r2SCAN+rVV10 gives monoclinic (P21/c) HfO2 (clamped to the polar phase's (101) plane at -1% biaxial strain, in its own lowest orientation) (remark: the monoclinic phase is strongly distorted) a Hf effective coordination number of 6.0, an average bond length of Hf of 2.100 angstrom, an O effective coordination number of 3.1 and an average bond length of O of 2.104 angstrom.
r2SCAN+rVV10 predicts that Hf0.5Zr0.5O2 with the monoclinic P21/c crystal structure (clamped to the polar phase's (011) plane at +3% biaxial strain, in its own lowest orientation, one quasi-random Hf16Zr16O64 cell) has a Hf effective coordination number of 6.8, an average bond length of Hf of 2.132 angstrom, a Zr effective coordination number of 6.7, an average bond length of Zr of 2.144 angstrom, an O effective coordination number of 3.4 and an average bond length of O of 2.135 angstrom.